Simulation summary

Calculations on the reaction O-AlEt(OH)* + H2O → O-Al(OH)2* + C2H6 (co-reactant's ligand exchange; following O-H* + AlEt3 → O-AlEt2* + C2H6 and then O-AlEt2* + H2O → O-AlEt(OH)* + C2H6; the grafted Al is bonded to one O and one OH of the surface) on hydroxylated α-cristobalite SiO2(101) (single silanols, 4.9 OH/nm²) (simulation cell of area 1.63 nm²) with HSE06-D3(BJ)//r2SCAN+rVV10 with a CCSD(T) cluster correction (remark: not checked against measurements) yield an energy of reaction ΔE_r (reactants and products both separated) of -1.56 eV, a reaction energy ΔE from non-interacting reactants to adsorbed products, desorption not included of -1.84 eV and an energy required to desorb the gaseous product of 0.28 eV.
With PBEsol ΔSCF on r2SCAN+rVV10 geometries, we obtain for a Br atom (bonded to 4 Cu of the surface) of reacted HBr (split into Br (on Cu) and H (on Cu)) on clean Cu(100) surface (adsorbed at an areal density of 0.99/nm²) (remark: not checked against measurements; other products may be lower) a Br 3d5/2 binding energy shift relative to Br bonded to H in gas-phase HBr (work function of the adsorbate-free surface added) of -3.47 eV.
With ωB97M-V//ωB97X-D3(BJ), we obtain for the gas-phase ion-pair formation e⁻ + LaEt2(OH) → LaEt2⁺ + OH⁻ + e⁻ (remark: not checked against measurements) a thermodynamic energy threshold E_thr at 0 K of 8.32 eV.
With DFT-PBEsol, we obtain for the clean distorted cubic TaN(100) surface with an adsorbed Nb_5 cluster (remark: a soft, vacancy-free slab, unlike the real crystal; the same calculation in r2SCAN+rVV10 missed its lab check; reactions weren't searched for, so a lower one may exist) an energy of the configuration with broken surface bonds relative to the lowest-energy intact one of -0.48 eV.
With PBEsol on HSE06 geometries, we obtain for vanadium at an interstitial site neighboring a substitutional Au impurity in elemental silicon-I (charge +2, spin 1, about C2v symmetry, nucleus: Si with 4 Si at 2.34 to 2.35 Å, 4.8 Å from the atom with the most spin, mean of 2 alike) (remark: the isotropic part lacks core polarization) an isotropic ²⁹Si hyperfine parameter A_iso of -10.9 MHz and an axial spin-dipolar term b of the ²⁹Si A-tensor (A∥ = a_iso + 2b) of -1.38 MHz.
Calculations on Ga on Al's site next to a vacancy of O in α-Al2O3 (R-3c) (charge -1, spin 1/2, about C1 symmetry, nucleus: O with 4 Al at 1.85 to 2.02 Å, 2.96 Å from the atom with the most spin) with hybrid DFT (HSE06) yield a p-orbital spin population in the atom's PAW sphere of 0.025 electrons.
With G0W0 from r2SCAN + r2SCAN relaxation energies, we obtain for Bi replacing Si in hafnon (hafnium(IV) silicate) (remark: spin-orbit coupling matters here, and is left out; may be too deep; a charge may not be stable; the host's gap may be too narrow; not converged with the cell's size; not checked against measurements) an ε(-1/-2) − E_v of 6.97 eV and an ε(-2/-3) − E_v of 6.72 eV.
With r2SCAN ΔSCF, we obtain for Sn replacing Ga neighboring O replacing As in cubic gallium monoarsenide (charge 0, atom: Sn with 3 As at 2.67 Å and 1 O at 2.99 Å, part of the defect) (remark: such values missed their lab check, which had only other elements; one k-point can split like atoms by about 0.3 eV) a Sn 3d core-level binding energy shift relative to substitutional Sn on the Ga site in charge state +1 of -1.18 eV, an initial-state contribution to the Sn 3d core-level shift relative to substitutional Sn on the Ga site in charge state +1 of -1.19 eV and a final-state component of the Sn 3d CLS (vs. Sn_Ga with q = +1) of 0.01 eV.
With RPBE, we obtain for Cl at the coincidence interface of Ru(0001) with β-Si3N4(0001) (areal solute density 1/1.58 nm⁻², commensurate 25:3 surface cells, θ = 30°, ε(Si3N4) = 2.6%, 2.6%) (remark: the same calculation in r2SCAN missed its lab check; an idealized interface, with no sites tried inside the Si3N4; the fracture surfaces are metastable) a change in Griffith work of interfacial separation per solute atom (Rice-Wang, negative if embrittling), solute on the ruthenium fracture surface of -2.95 eV.
With rev-vdW-DF2 on r2SCAN+rVV10 geometries, we obtain for the reaction Ti-O + H2S → Ti-SH + H-O of one molecule with one Ti-O bond in amorphous TiO2 (at one 2.08 Å bond picked for a low transition state and for a low product, with the attacked Ti bonded to 5 O, and the leaving O to 2 Ti at an angle of 143° to the bond) (remark: not checked against measurements; a learned potential made the glass; other bonds change too; the search is unsure in glasses with a metal; includes a lasting rearrangement of the glass) a ΔE(free molecule + empty glass → pre-reaction complex) of 0.45 eV.
With rev-vdW-DF2, we obtain for an ordered monolayer of the thiol C12H23F3S (R-SH → RS* + ½ H2, R = 12,12,12-trifluorododecyl) on unmodified NiAl (110) surface (coverage 3.46 molecules nm⁻², 2 per surface cell) (remark: this kind of calculation missed its lab check) a monolayer thickness (top atom of the uncoated surface to top atom of the molecules, excluding H) of 12.6 Å.
With DFT (r2SCAN), we obtain for an O atom (bonded to 2 Ga and 1 Zn; 3.96 Å from the defect) at interstitial H (charge -1; as H on metal; nearest metals Zn at 1.7 Å, Zn at 1.7 Å, Ga at 3.1 Å, Ga at 3.2 Å and Ga at 3.4 Å) in amorphous Ga-Zn oxide (Ga:Zn = 1:1) (remark: not checked against measurements; a learned potential made the glass; usually not the lowest form at this charge; without the cell's charged background, about 0.2 eV higher per unit of positive charge; with the core hole its sign may differ) an initial-state ΔBE(O 1s) vs. the O mean in the defect-free film of 0.08 eV and an O 1s BE shift (initial state only, same atom, defective minus pristine) of -0.03 eV.
Calculations on Re replacing In in cubic indium sesquioxide (6-fold O-coordinated In site, mean distance 2.18 Å, total magnetic moment 2 μB for q = +2 and 3 μB for q = +1, metastable configuration for q = +2) with DFT (r2SCAN) (remark: from an extrapolated curve; such barriers missed their lab check, and real ones can be far lower) yield a classical barrier to electron trapping by the defect in charge state +2, from configuration-coordinate curves of 0.04 eV and a non-radiative electron-capture barrier by Marcus theory, starting from charge state +2 of 0.04 eV.
With hybrid DFT (HSE06), we obtain for W_Si in the vicinity of the SiO2/Si3N4 heterointerface (a-SiO2 side, 1.2 Å from interface 2, local coordination 1 N + 3 O) (remark: one site in one model; a metastable level; includes a wider rearrangement of the stack; not converged with the cell's size; this method missed its lab check; includes rebonding) an energy of the vertical -2 → -1 charge transition level measured from the valence band edge of amorphous Si3N4 of 0.44 eV, a Franck-Condon relaxation energy in charge state -1 after the vertical transition from -2 of 3.00 eV and a configuration coordinate displacement ΔQ for the -1/-2 transition of 11.9 amu^½ Å.
Calculations on an N-vacancy center plus extra F in the near-interface region of the Si3N4/Si(001) structure (z = 3.7 Å into amorphous Si3N4, with z = 0 at interface 1) with DFT (r2SCAN) (remark: one site in one model; not checked against measurements) yield a fluorine binding energy relative to the interstitial 4.5 Å inside amorphous Si3N4, with the Fermi level at the silicon valence band maximum (positive if bound) of 2.08 eV, a fluorine binding energy relative to the interstitial 4.5 Å inside amorphous Si3N4, with the Fermi level at the middle of the Si band gap (positive if bound) of 1.85 eV and a F passivation (binding) energy vs. interstitial F at 4.5 Å depth in amorphous Si3N4, E_C − E_F = 0 in Si, positive if bound of 1.23 eV.
Calculations on Si–Si bond cleavage in the silicon cluster model SiH3-SiH3 by OH⁻ in aqueous solution (6 additional explicit H₂O, etchant at 1 mol L⁻¹, associative reaction path) with ωB97M-V/SMD//B3LYP-D4 (remark: this method missed its lab check) yield an electronic energy of the exit-channel complex relative to the separated-reactant asymptote of -128.2 kJ mol⁻¹.
With r2SCAN-D4//ωB97X-D3(BJ), we obtain for the gas-phase reaction HfCl2I2 + HI → HfClI3 + HCl (remark: the same calculation in ωB97M-V missed its lab check on activation energies) an activation enthalpy ΔH‡ at 298 K for the singlet pathway from isolated reactants of 25.9 kJ mol⁻¹.
With DFT (r2SCAN), we obtain for an In atom (bonded to 5 O at 2.06 to 2.19 Å) in amorphous In-Ga oxide (In:Ga = 1:2) (defect-free, quenched sample 5) (remark: such values missed their lab check, which had only other elements; a learned potential made the glass) a C_Q(¹¹⁵In) of -170 MHz and an asymmetry parameter η of the electric field gradient tensor of 0.73.
Calculations on the gas-phase dissociation BMe2(hfac) → BMe(hfac) + CH3 (hfac: hexafluoroacetylacetonato) with B2GP-PLYP-D3(BJ)//ωB97X-D3(BJ) (remark: not checked against measurements) yield a bond dissociation energy (BDE) at 0 K of 1.68 eV.
Calculations on a substitutional N impurity neighboring a substitutional N impurity in cubic diamond (carbon) (charge state +1, total spin 1/2, approximate point group D3d (-3m)) with r2SCAN on HSE06 geometries yield a total spin population on the C atoms of 0.16 electrons and a total spin population on the N atoms of 0.84 electrons.
Calculations on the recoil ejection of Cl from the surface of surface obtained by adding 0.8 Cl atoms per nm² to bare Al(100) (PKA: outermost Cl with 2 Cl–Al bonds to the surface, direction: outward normal, cell: 1.27 nm², temperature: 0 K) with DFT (r2SCAN) (remark: this method missed its lab check on differences between elements' cohesive energies) yield a vertical dissociation energy for removing a neutral chlorine atom at fixed geometry of 3.43 eV.
With DFT (r2SCAN), we obtain for an In atom (bonded to 6 O; to 5 O without the defect; 2.57 Å from the defect) at interstitial H (charge +1; as a hydroxyl; nearest metals Ga at 2.5 Å, In at 2.6 Å, Ga at 2.6 Å, In at 2.6 Å and Ga at 2.7 Å) in amorphous oxide of In and Ga in the atomic ratio 1:5 (remark: such values missed their lab check, which had only other elements; a learned potential made the glass) a C_Q(¹¹⁵In) of 212 MHz and an asymmetry parameter η of the electric field gradient tensor of 0.36.
Calculations on the reaction Mg* + 2 F* + 2 HI(g) → Mg vacancy + MgI2(g) + 2 HF(g) at a top Mg atom (originally bonded to 5 F) on MgF2(110) (1.58 nm² cell) with HSE06-D3(BJ)//r2SCAN+rVV10 (remark: r2SCAN+rVV10 missed its lab check on which materials etch) yield an energy of the overall reaction per atom removed of 5.19 eV.
Calculations on a bilayer of ZrSSe (Se-Zr-S from the bottom) on ZrS2 in AbC AcB stacking (sites lettered from the bottom, anions in capitals, strained to a common lattice) with optB86b-vdW (remark: not checked against measurements) yield a valence band edge referenced to the upper vacuum level of -5.888 eV and a conduction band minimum relative to the top vacuum level of -5.344 eV.